Simulation summary

With optB88-vdW, we obtain for the (10$\bar{1}$0) facet of δ′-NbN (10.3 Å film) (remark: doubtful: it includes the strain energy of another functional's geometry) a surface energy γ of 2.50 J/m².
Calculations on the (0001) facet of trigonal intermetallic Au$_{2}$Cu (P$\bar{3}$m1) (19.8 Å film) with LDA (VWN) (remark: doubtful: it includes the strain energy of another functional's geometry) yield a surface energy γ of 1.00 J/m².
Calculations on the (11-20) surface of Y3Si2I (P-3m1) (6.2 Å film) with DFT (PBEsol) yield a surface energy γ of 1.29 J/m².
With revPBE, we obtain for the (11-20) surface of CoPdNi (P3m1) (5.2 Å film) (remark: doubtful: it includes the strain energy of another functional's geometry) a surface energy γ of 1.86 J/m².
Calculations on the (100) surface of monoclinic ZrO2 (P21/c) (10.1 Å film) with MACE-MPA-0 (machine-learned potential) yield a surface energy γ of 1.30 J/m². In experiments on ZrO2 (monoclinic, P21/c), the mean surface energy is 1.9 J/m² (surface enthalpy, derived from calorimetric data).
Calculations on the (1 0 0) facet of monoclinic CoGe (C2/m) (11.3 Å film) with MACE-MPA-0 (machine-learned potential) yield a surface energy γ of 1.71 J/m².
Calculations on the (11-20) surface of Mg2PCl (P-6m2) (6.7 Å film) with DFT (PBEsol) yield a surface energy γ of 0.36 J/m².
With PET-OMAD-S (machine-learned potential), we obtain for the (11$\bar{2}$0) facet of trigonal In$_{3}$PAsSb (P3m1) (6.5 Å film) a surface energy γ of 0.51 J/m².
Calculations on the (001) surface of RuCo6 (C2/m) (11.0 Å film) with PET-OMat-S (machine-learned potential) yield a surface energy γ of 2.73 J/m².
With DFT (LDA), we obtain for the (11$\bar{2}$0) facet of NiAs-type ZrTe (P6$_{3}$/mmc) (3.7 Å film) (remark: doubtful: it includes the strain energy of another functional's geometry) a surface energy γ of 1.09 J/m².
Calculations on the (11$\bar{2}$0) facet of rhombohedral intermetallic PdZnAl$_{4}$ (R$\bar{3}$m) (8.3 Å film) with DFT (r2SCAN) (remark: doubtful: it includes the strain energy of another functional's geometry) yield a surface energy γ of 1.27 J/m².
With PET-OMat-S (machine-learned potential), we obtain for the (0 0 1) facet of bcc Fe (15.6 Å film) a surface energy γ of 2.67 J/m². As measured, Fe (Im-3m) has a mean surface energy of 1.95 J/m² (in ultra high vacuum or helium).